r2SCAN meta-GGA predicts that the (100) surface plane of ScPtCu (I4mm) (8.4 Å thick film) has a work function of 3.78 eV.

r2SCAN+SOC predicts that the (100) surface plane of VIr5 (Cmmm) (3.8 Å thick film) has a work function of 5.23 eV.